{"formula": "monoclinic TaNi₄Ga (100) surface", "sg": "C2/m, #12", "case": "thickness t = 8.5 Å", "xc": "r2SCAN", "surface energy [J/m²]": 1.97}
{"formula": "tetragonal Ti₂MoAl₅", "sg": "P4/mmm, #123", "xc": "rev-vdW-DF2", "density of states within about 0.4 eV of the Fermi level [states/eV per atom]": 0.710}